SnTeSe4 [P2/m] by r2SCAN + SOC (remark: The undoped crystal's own electrons and holes change the coefficient by 10 μV/K or more up to 10²⁰ per cm³ at 300 K, up to 10²⁰ at 600 K and up to 10²¹ at 900 K, and the second set's often at heavier doping and lower temperature too. Those values hang on the overlap, and on giving electrons and holes the same relaxation time. r2SCAN can close a real gap. HSE06 gives these bands a gap of 0.22 eV) -> intrinsic S(300 K) along the σ_max axis 62 μV K⁻¹, intrinsic S(600 K) along the σ_max axis 47 μV K⁻¹, intrinsic S(900 K) along the σ_max axis 35 μV K⁻¹, Seebeck coefficient α without doping (second most conductive axis, T = 300 K) 55 μV K⁻¹, Seebeck coefficient α without doping (second most conductive axis, T = 600 K) 75 μV K⁻¹, Seebeck coefficient α without doping (second most conductive axis, T = 900 K) 61 μV K⁻¹